At the r2SCAN meta-GGA level, an O atom (neighbours Ga at 1.84 Å (which has 3 O), Ga at 1.93 Å (5 O), In at 2.10 Å (6 O); 4.67 Å from the defect) at an O vacancy holding one H (charge 0; as H on metal; the missing O was bonded to 1 In and 2 Ga; nearest metals Ga at 1.8 Å, In at 2.2 Å, Ga at 2.3 Å, Ga at 3.3 Å and Ga at 3.7 Å) in indium gallium oxide (amorphous, 1 In per 2 Ga) (remark: a learned potential made the glass; this form is never the stable one in HSE06) shows an integrated s spin density within the atom's PAW sphere of 0.005 electrons and a p-orbital spin population in the atom's PAW sphere of 0.073 electrons.

At the LAK on r²SCAN geometries level, an H atom (neighbours Ga at 1.69 Å (which has 3 O), Ga at 1.78 Å (4 O), Ga at 2.10 Å (3 O); nearest O at 2.46 and 2.48 Å) at an O vacancy holding one H (charge 0; as H on metal; the missing O was bonded to 3 Ga; nearest metals Ga at 1.6 Å, Ga at 1.7 Å, Ga at 2.3 Å, Ga at 3.3 Å and Ga at 3.4 Å) in gallium zinc oxide (amorphous, 5 Ga per 1 Zn) (remark: a learned potential made the glass; this form is never the stable one in HSE06) shows an integrated s spin density within the atom's PAW sphere of 0.066 electrons.